Crystal & System & Method & Remark & Result \\
\hline
interstitial O in amorphous InGaZnO4 (cooled at 270 K/ps) & at a site where it rests at charge 0 as a peroxide ion, with O bonded to Zn at 1.94 Å, Zn at 1.98 Å, and O bonded to Zn at 1.93 Å, In at 2.15 Å & HISS & a learned potential made the glass; not checked against measurements, and a related check on crystals missed; a single hole may be bound too weakly; one site in one model & effective Hubbard correlation energy U of the defect 0.08 eV \\
a C dangling bond (backed by three Si) near the interface of SiO2 on the polar faces of 4H-SiC (model 4) & 0.9 Å into the 4H-SiC from interface 2, the C face, (000-1), of 4H-SiC against SiO2 & HISS & one site in one model; the same calculation in HSE06 failed its lab check & effective Hubbard correlation energy U of the defect at charge 0 2.28 eV \\